Compound, Symmetry, Case, Functional, Remark, Substitution energy [eV]
MgMoIr2, P4/mmm, "Pt replacing Ir, 1-in-16 replacement", mBEEF, doubtful: it includes the strain energy of another functional's geometry, -0.71
Pt3AgCu2Al2, Pmmm, "Pd replacing Cu, 1-in-8 replacement", r2SCAN meta-GGA, -, -0.32
InBiO4, Cmmm, "Cl replacing O (next to 2 Bi and 1 In), 1-in-16 replacement", GGA-PBEsol, -, 0.96
K4CdCl6, R-3c, "Zn substituting for Cd, 1 in 4", HSE06 hybrid DFT, doubtful: it includes the strain energy of another functional's geometry, 0.05
CaSc4Se5, C2/m, "Y replacing Sc (site 1 of 2), 1-in-12 replacement", r2SCAN meta-GGA, -, -0.35
MoNiAl10, R-3, "Mn substituting for Ni, 1 in 4", r2SCAN meta-GGA, -, -0.26
Ti5S4, I4/m, "Se substituting for S, 1 in 12", MACE-MPA-0 (machine-learned potential), -, 0.56
In3P2O8, I-43d, "S replacing P, 1-in-8 replacement", r2SCAN meta-GGA, -, 6.04
Al, I4/mmm, "Be at a substitutional site, 1-in-36 replacement", AM05, doubtful: it includes the strain energy of another functional's geometry, 0.69
La2Au4AgGa3, C222, "Co replacing Au (site 2 of 3), 1-in-12 replacement", r²SCAN+rVV10, -, 0.80
NaAuO2, Cmcm, "Co replacing Au, 1-in-8 replacement", r²SCAN+rVV10, -, -2.46
Pt9Zn2Sn, P4/mmm, "Cu replacing Pt (site 1 of 4), 1-in-18 replacement", MACE-MPA-0 (machine-learned potential), -, 0.07
TiV5, C2/m, "Zr replacing Ti, 1-in-4 replacement", GGA-PBEsol, -, 0.54
In5Al2Sb7, Imm2, "Si replacing Sb (site 3 of 4), 1-in-14 replacement", HSE06 hybrid DFT, doubtful: it includes the strain energy of another functional's geometry, 1.46
In3GaP4, R3m, "Se substituting for P (site 4 of 8), 1 in 24", PET-OMat-S (machine-learned potential), -, -0.38
CaPdIn, P31m, "Li replacing Pd (next to 3 Ca and 6 In), 1-in-9 replacement", r2SCAN meta-GGA, -, 1.25
CrFe3Sb4, P-3m1, "Bi replacing Sb (next to 3 Cr and 3 Fe), 1-in-16 replacement", r2SCAN meta-GGA, "doubtful: the run may have ended in a false, metastable or unconverged electronic or spin state", 0.13
CaPtIn5, P4/mmm, "Ge replacing In (11-fold site), 1-in-20 replacement", HSE06 hybrid DFT, -, 0.56
EuZn11, I41/amd, "Ni substituting for Zn (site 1 of 3), 1 in 22", r2SCAN meta-GGA, -, 0.08
Ti2Si3Nb2C7, Cm, "W replacing Nb (site 2 of 2), 1-in-6 replacement", r²SCAN+SOC, doubtful: it includes the strain energy of another functional's geometry, 0.99
Cu3Al, Pm-3n, "Cd replacing Al, 1-in-8 replacement", r2SCAN meta-GGA, -, 1.30
TiNbV4, F-43m, "Zr replacing Nb, 1-in-4 replacement", PET-OMat-S (machine-learned potential), -, 0.44
InBi, P4/nmm, "Mn replacing In, 1-in-16 replacement", GGA-PBEsol, doubtful: it relaxed to a cell whose proportions differ from the given one's by over 8%, 1.60
half-Heusler TiPtGe, F-43m, "Ru substituting for Ge, 1 in 8", vdW-DF-C09, doubtful: it includes the strain energy of another functional's geometry, 3.98
Hf2Ti3N4, P-3m1, "Zr replacing Ti (3-fold site), 1-in-12 replacement", GGA-PBEsol, -, 0.25
B6As5Sb, Pm, "Ga replacing B (site 6 of 6), 1-in-24 replacement", r²SCAN+D4, doubtful: it includes the strain energy of another functional's geometry, 0.57
Zn2HfO4, C2/m, "Sb substituting for Zn, 1 in 10", SevenNet-0 (machine-learned potential), -, 2.14
Hf2TaAu, P4/mmm, "Mn replacing Ta, 1-in-8 replacement", SevenNet-0 (machine-learned potential), -, -0.08
BaCa2MgSi2O8, P-3, "Sb substituting for Si, 1 in 6", r2SCAN meta-GGA, -, 7.20
ordered InP0.5Sb0.5, Pm, "Pb replacing In (site 4 of 6), 1-in-12 replacement", r²SCAN+rVV10, -, 1.27
PdP3, Im-3, "S replacing P, 1-in-24 replacement", SevenNet-0 (machine-learned potential), -, 0.26
L10 NiPt, -, "Al replacing Ni, 1-in-16 replacement", GGA-PBEsol, -, -2.29